{"compound": "Ru(cyclo[C(C(CH3)2)CHCHC(CH3)CHCH])(chd) adsorbed on Ru(10-11)", "system": "chd: 1,3-cyclohexadiene", "method": "rev-vdW-DF2", "net QTAIM charge on the adsorbate [e]": -0.76, "Δφ on adsorption at 1.59 nm² per adsorbate [eV]": -1.35, "highest harmonic vibrational frequency of the adsorbate [cm^-1]": 3063}
{"compound": "CF2 adsorbed on the clean Cu2O(111) surface", "system": "coverage 0.81 per nm², intact", "method": "r2SCAN+rVV10", "remark": "at best metastable, as a reacted form is lower in r2SCAN+rVV10", "net atoms-in-molecules (Bader) charge on the adsorbate [e]": -0.30, "adsorption-induced vacuum level shift [eV]": 0.00}
{"compound": "Cl adatom on the clean buckled-dimer Ge(100)-p(2×2) surface", "system": "coverage 0.78 per nm²", "method": "r2SCAN+rVV10", "net atoms-in-molecules (Bader) charge on the adsorbate [e]": -0.58, "adsorption-induced vacuum level shift [eV]": 0.28, "adsorbate magnetic moment, Hirshfeld spin analysis, magnitude [μ_B]": 0.00}
{"compound": "CH3N(CH3)CHCH(CH3)O* on Si-terminated NiSi2(111)", "method": "rev-vdW-DF2", "net QTAIM charge on the adsorbate [e]": -1.13, "Δφ on adsorption at 1.15 nm² per adsorbate [eV]": -0.61, "highest harmonic vibrational frequency of the adsorbate [cm^-1]": 3045}
{"compound": "NH on hydroxylated α-Al2O3(0001) with 15.3 bridging OH per nm²", "system": "coverage 0.73 per nm², intact", "method": "r2SCAN+rVV10", "remark": "at best metastable, as a reacted form is lower in r2SCAN+rVV10", "net atoms-in-molecules (Bader) charge on the adsorbate [e]": -0.37, "adsorption-induced vacuum level shift [eV]": 0.51, "adsorbate magnetic moment, Hirshfeld spin analysis, magnitude [μ_B]": 0.00}
{"compound": "incoming Cl atom adsorbed on Rh(211) with 5.6 CO per nm² already on the surface", "system": "1.07 nm² cell", "method": "rev-vdW-DF2", "net QTAIM charge on the adsorbate [e]": -0.32, "ΔΦ (after minus before adsorption) [eV]": -0.14, "highest harmonic vibrational frequency of the adsorbate [cm^-1]": 236}
{"compound": "atomic H coadsorbed with a pre-existing Ru adlayer (22.3 atoms nm⁻²) on Al-terminated RuAl(100)", "system": "1.07 nm² cell", "method": "rev-vdW-DF2", "remark": "the surface itself rearranges; the layer rearranges into a lower form than its reference; the layer is metastable", "net QTAIM charge on the adsorbate [e]": -0.26, "ΔΦ (after minus before adsorption) [eV]": -0.02, "highest harmonic vibrational frequency of the adsorbate [cm^-1]": 1344}
{"compound": "SiMe3(NEt2) adsorbed on W(110), with half a layer of O in threefold hollows (2×1)", "system": "coverage 0.88 per nm², intact", "method": "r2SCAN+rVV10", "net atoms-in-molecules (Bader) charge on the adsorbate [e]": 0.13, "change in surface work function due to the adsorbate [eV]": -0.81}
{"compound": "Al(OMe)3 adsorbed on bare Cu(111)", "system": "coverage 1.14 per nm², intact", "method": "r2SCAN+rVV10", "net atoms-in-molecules (Bader) charge on the adsorbate [e]": 0.02, "change in surface work function due to the adsorbate [eV]": -0.49}
{"compound": "OH adsorbed on the (111) face of iridium after preadsorption of 1.9 C5H4CH3 groups per nm²", "system": "1.61 nm² cell", "method": "rev-vdW-DF2", "net QTAIM charge on the adsorbate [e]": -0.48, "ΔΦ (after minus before adsorption) [eV]": 0.10, "highest harmonic vibrational frequency of the adsorbate [cm^-1]": 3594}
{"compound": "CH4 adsorbate on a clean NiSi(010) substrate, space group Pnma (No. 62, standard setting), b shortest", "system": "coverage 0.89 per nm², intact", "method": "r2SCAN+rVV10", "remark": "the thin slab distorts; the surface is metastable, as it has a lower form", "net atoms-in-molecules (Bader) charge on the adsorbate [e]": -0.02, "change in surface work function due to the adsorbate [eV]": -0.18}
{"compound": "HfCl4/wz-ZnO(10-10) (clean)", "system": "coverage 0.75 per nm², intact", "method": "r2SCAN+rVV10", "net atoms-in-molecules (Bader) charge on the adsorbate [e]": -0.04, "adsorption-induced vacuum level shift [eV]": 0.38}
{"compound": "MoO2Cl2 on the hydroxylated (001) facet of anatase-phase TiO2 carrying 4.7 terminal OH groups per nm²", "system": "coverage 0.78 per nm², intact", "method": "r2SCAN+rVV10", "remark": "distant slab atoms move, so it may depend on the cell's size; the real surface's reconstruction is left out", "net atoms-in-molecules (Bader) charge on the adsorbate [e]": -0.19, "adsorption-induced vacuum level shift [eV]": -0.03}
{"compound": "atomic H adsorbed on Si-terminated tetragonal MoSi2(112) precovered with 4.0 N(CH3)2 per nm²", "system": "1.24 nm² cell", "method": "rev-vdW-DF2", "net QTAIM charge on the adsorbate [e]": -0.64, "ΔΦ (after minus before adsorption) [eV]": 0.05, "highest harmonic vibrational frequency of the adsorbate [cm^-1]": 1940}
{"compound": "AlMe2Cl adsorbed on bare Al(111)", "system": "coverage 0.91 per nm², intact", "method": "r2SCAN+rVV10", "remark": "some Bader basins are ill defined", "net atoms-in-molecules (Bader) charge on the adsorbate [e]": -0.38}
{"compound": "CH4* on Al-terminated θ-CuAl2(001) precovered by CH3* at 4.1 nm⁻²", "system": "1.46 nm² cell", "method": "rev-vdW-DF2", "remark": "the surface itself rearranges", "net QTAIM charge on the adsorbate [e]": -0.03, "ΔΦ (after minus before adsorption) [eV]": -0.13, "highest harmonic vibrational frequency of the adsorbate [cm^-1]": 3055}
{"compound": "Mo(HCl)N adsorbate on the mixed molybdenum/nitrogen termination of beta-Mo2N(001)", "method": "rev-vdW-DF2", "remark": "some starts fell apart, so it may be short-lived", "net QTAIM charge on the adsorbate [e]": -0.45, "Δφ on adsorption at 1.08 nm² per adsorbate [eV]": -0.64, "highest harmonic vibrational frequency of the adsorbate [cm^-1]": 2528}
{"compound": "SiH(NMe2)3 adsorbed on 4H-SiC(0001), with one OH on each top Si atom", "system": "coverage 1.02 per nm², intact", "method": "r2SCAN+rVV10", "remark": "an idealized termination", "net atoms-in-molecules (Bader) charge on the adsorbate [e]": 0.02, "adsorption-induced vacuum level shift [eV]": 0.07}
{"compound": "atomic C adsorbed on Si-terminated MnP-type RhSi(011) (axes b < a < c)", "method": "rev-vdW-DF2", "net QTAIM charge on the adsorbate [e]": -1.67, "Δφ on adsorption at 1.58 nm² per adsorbate [eV]": 0.09, "highest harmonic vibrational frequency of the adsorbate [cm^-1]": 770}
{"compound": "In(NMe2)3 adsorbed on bare β-Ga2O3(010)", "system": "coverage 0.73 per nm², intact", "method": "r2SCAN+rVV10", "remark": "the surface is metastable, as it has a lower form", "net atoms-in-molecules (Bader) charge on the adsorbate [e]": 0.36, "adsorption-induced vacuum level shift [eV]": -1.70}
{"compound": "Ni(CH2CHCH2)Cp adsorbed on Al/Ni-terminated NiAl(110) precovered with 2.1 CH2CHCH2 per nm²", "system": "0.94 nm² cell", "method": "rev-vdW-DF2", "net QTAIM charge on the adsorbate [e]": -0.05, "ΔΦ (after minus before adsorption) [eV]": -0.14, "highest harmonic vibrational frequency of the adsorbate [cm^-1]": 3154}
{"compound": "C2H6 adsorbate on a bare m-ZrO2(-111) slab", "system": "coverage 0.75 per nm², intact", "method": "r2SCAN+rVV10", "net atoms-in-molecules (Bader) charge on the adsorbate [e]": 0.01, "adsorption-induced vacuum level shift [eV]": -0.24}
{"compound": "SiBr adsorbed on Si-terminated HfSi(210) (axes b < c < a)", "method": "rev-vdW-DF2", "remark": "some starts fell apart, so it may be short-lived", "net QTAIM charge on the adsorbate [e]": -0.50, "Δφ on adsorption at 1.07 nm² per adsorbate [eV]": 0.22, "highest harmonic vibrational frequency of the adsorbate [cm^-1]": 269}
{"compound": "NH3 adsorbed on bare β-Si3N4(10-10)", "system": "coverage 0.76 per nm², intact", "method": "r2SCAN+rVV10", "net atoms-in-molecules (Bader) charge on the adsorbate [e]": 0.06, "adsorption-induced vacuum level shift [eV]": -1.37}
{"compound": "CH4 on unpassivated, bare Co(0001)", "system": "coverage 1.19 per nm², intact", "method": "r2SCAN+rVV10", "net atoms-in-molecules (Bader) charge on the adsorbate [e]": -0.02, "change in surface work function due to the adsorbate [eV]": -0.15, "adsorbate magnetic moment, Hirshfeld spin analysis, magnitude [μ_B]": 0.01}
{"compound": "Hf(NMe2)4 adsorbed on amorphous HfO2 with 6.7 F per nm²", "system": "coverage 0.84 per nm², intact", "method": "r2SCAN+rVV10", "remark": "one small patch, and a learned potential made the glass; the surface is metastable, as it has a lower form", "net atoms-in-molecules (Bader) charge on the adsorbate [e]": 0.20, "adsorption-induced vacuum level shift [eV]": -1.32}
{"compound": "SiHOCH(CH3)2 on the Si-terminated (111) surface of C54-phase TiSi2", "method": "rev-vdW-DF2", "net QTAIM charge on the adsorbate [e]": -0.04, "Δφ on adsorption at 1.36 nm² per adsorbate [eV]": -0.19, "highest harmonic vibrational frequency of the adsorbate [cm^-1]": 3022}
{"compound": "SiH2(NEt2)2 adsorbed on bare α-quartz SiO2(0001), closed by siloxane bridges", "system": "coverage 0.70 per nm², intact", "method": "r2SCAN+rVV10", "net atoms-in-molecules (Bader) charge on the adsorbate [e]": 0.02, "adsorption-induced vacuum level shift [eV]": -0.08}
{"compound": "ZnCl2 adsorbed on bare amorphous InGaZnO4", "system": "coverage 0.86 per nm², intact", "method": "r2SCAN+rVV10", "remark": "one small patch, and a learned potential made the glass", "net atoms-in-molecules (Bader) charge on the adsorbate [e]": 0.03, "adsorption-induced vacuum level shift [eV]": -0.05}
{"compound": "Al(N(CH3)2)F adsorbed on Al-terminated Al3Ti(110)", "method": "rev-vdW-DF2", "net QTAIM charge on the adsorbate [e]": -0.57, "Δφ on adsorption at 1.4 nm² per adsorbate [eV]": -0.12, "highest harmonic vibrational frequency of the adsorbate [cm^-1]": 2981}
{"compound": "WF6 on bare La2O3(0001) in its hexagonal polymorph", "system": "coverage 0.83 per nm², intact", "method": "r2SCAN+rVV10", "remark": "a bond of the surface opens", "net atoms-in-molecules (Bader) charge on the adsorbate [e]": -0.67, "adsorption-induced vacuum level shift [eV]": 1.26}
{"compound": "MoOF3(ads) on O-precovered Mo(110) with an O areal density of 10.7 × 10^14 cm⁻²", "system": "1.12 nm² cell", "method": "rev-vdW-DF2", "remark": "the layer rearranges into a higher form than its reference, and a lower one may exist; the layer has a lower arrangement that the search missed", "net QTAIM charge on the adsorbate [e]": -1.36, "ΔΦ (after minus before adsorption) [eV]": 0.49, "highest harmonic vibrational frequency of the adsorbate [cm^-1]": 662}